| formula | symmetry | theory | remark | ω_max(Γ) [cm⁻¹] |
|---|---|---|---|---|
| CuHg2GaTe4 | I-4 | MACE-MPA-0 (machine-learned potential) | without LO-TO splitting | 174 |
| Pd5Ni2Si2Ge2 | P3m1 | MACE-MPA-0 (machine-learned potential) | without LO-TO splitting | 327 |
| MgAuSb | P63/mmc | PET-OMat-S (machine-learned potential) | without LO-TO splitting | 166 |
| PbZnTe2 | R3m | HSE06+D3 | without LO-TO splitting | 212 |